BeGeAs2 (I-42d), (110) surface by r2SCAN → surface energy γ 0.92 J/m²
V2C (vanadium hemicarbide) (Pbcn, no. 60) by LDA → magnetic moment per atom 0.00 μB/atom